| Compound | Space group | Case | measured | Method | Remark | Conduction band minimum below the vacuum level [eV] |
|---|---|---|---|---|---|---|
| α-quartz SiO2 | P3221, #154 | (0001) face, 9.1-Å-thick slab | SiO2 (amorphous): electron affinity 0.9 eV (300 K, approximate) | DFT-PBEsol | - | 4.69 |
| rhombohedral SnBiSbTe4 | R3m, #160 | two-dimensional (2D) nanosheet, 1 layer thick | - | rev-vdW-DF2 | doubtful | 4.47 |
| InAlO3 | Cc | (010) surface, 12.3 Å film | - | PBE+D3 | - | 4.42 |
| hexagonal GeC | P-6m2, #187 | two-dimensional (2D) nanosheet, 3 layers thick | - | rev-vdW-DF2 | - | 3.65 |
| YPaO4 | I41/amd | (110) surface, 7.5 Å film | - | SCAN | - | 1.84 |
| tetragonal lead tin selenide (PbSn4Se5) | I4/mmm, #139 | (110) face, 6.0-Å-thick slab | - | DFT (LDA) | - | 3.67 |
| tetragonal lithium beryllium arsenide (LiBeAs) | P4/nmm, #129 | (100) face, 5.6-Å-thick slab | - | r²SCAN+D3(BJ) | - | 3.65 |
| rocksalt RbF | - | (001) face, 11.5-Å-thick slab | - | HSE06@PBE | - | 0.69 |
| rhombohedral In2PSb | R3m, #160 | (11-20) face, 6.7-Å-thick slab | - | DFT-PBE | - | 4.41 |
| 3R-WS2 | R3m | sheet, 2 layers | - | DFT-PBEsol | doubtful | 3.97 |
| NaCl-type CsF | - | (110) face, 12.8-Å-thick slab | - | DFT-PBEsol | - | 0.73 |
| trigonal Cd2SeTe | P3m1, #156 | (11-20) face, 4.4-Å-thick slab | - | DFT-PBE | - | 3.47 |
| tetragonal Cs2TiBrICl4 | I4mm, #107 | (100) face, 7.4-Å-thick slab | - | B3LYP | - | 4.06 |
| cesium chloride (CsCl) | - | (110) slab, slab thickness of about 14 Å | - | PBE0+D3(BJ)-ATM | - | 0.47 |
| tetragonal HfO2 | - | (100) face, 9.0-Å-thick slab | HfO2 (phase not stated): electron affinity 2.5 eV | DFT-r2SCAN | - | 1.65 |
| fluorite CdF2 | Fm-3m | (111) surface, 12.7 Å film | CdF2 (fluorite, Fm-3m): electron affinity 4 eV (single crystal, photoemission yield) | HSE06@PBE | - | 4.90 |
| 2H-SnS2 | P-3m1 | sheet, 1 layer | SnS2 (P-3m1): electron affinity 4.16 eV (single crystal, 300 K, slight surface contamination, possible band bending, XPS and IPES) | PBE+D3(BJ) | - | 5.20 |
| In3PAs2 | P3m1 | (11-20) surface, 8.5 Å film | - | DFT-PBEsol | - | 4.05 |
| rhombohedral NaNCO | R3m, #160 | (11-20) face, 8.6-Å-thick slab | - | HSE06@PBE | - | 1.27 |
| orthorhombic gallium aluminum nitride (Ga2AlN3) | Imm2, #44 | (010) face, 19.1-Å-thick slab | - | DFT-PBE | - | 3.85 |
| pyrite-type OsS2 | Pa-3, #205 | (001) face, 5.6-Å-thick slab | - | DFT-r2SCAN | - | 4.15 |
| tetragonal indium gallium antimonide (InGa2Sb3) | I-4m2, #119 | (100) face, 8.8-Å-thick slab | - | r²SCAN+rVV10 | - | 4.02 |
| rhombohedral indium gallium nitride (InGaN2) | R3m, #160 | (11-20) face, 6.8-Å-thick slab | - | PW91 | - | 4.42 |
| 3C-GaP | - | (110) face, 7.8-Å-thick slab | electron affinity 3.45 eV (single crystal, (110) face, cleaved surface, approximate preliminary value, photoemission) | HSE06@PBE | - | 3.86 |